DFT results

At the PBEsol on HSE06 geometries level, a vacant zinc site (VZn) in B4 ZnO (charge 0, spin 1, about Cs symmetry, nucleus: Zn with 4 O at 1.94 to 2.00 Å, 2.0 Å from the atom with the most spin, mean of 2 alike, the lower in isotropic coupling's size of 2 such) shows a ⁶⁷Zn quadrupolar coupling constant C_Q of 12.1 MHz and a spin-up minus spin-down electron count in the atom's Voronoi cell of 0.014 electrons.
At the PBEsol on HSE06 geometries level, a pair made of a vacant zinc site and silicon on the gallium site (VZn–SiGa) in InGaZnO₄ in P2/m (Ga and Zn ordered in rows, charge 0, spin 1/2, about C1 symmetry, nucleus: Zn with 4 O at 1.97 to 1.99 Å, 1.99 Å from the atom with the most spin) (remark: this charge is never the stable one) shows a ⁶⁷Zn quadrupolar coupling constant C_Q of 8.96 MHz and a spin-up minus spin-down electron count in the atom's Voronoi cell of 0.008 electrons.